Calculated properties

We ran DFT-PBEsol on Pt8GeSi7 (space group Pm) (+3% biaxial strain in the (100) plane, other dimensions held) and found that its electronic density of states near the Fermi level (within about 0.4 eV) is 0.285 states/eV per atom, its strain energy per atom is 32.77 meV per atom and its average in-plane stress (tensile positive) is 10.74 GPa.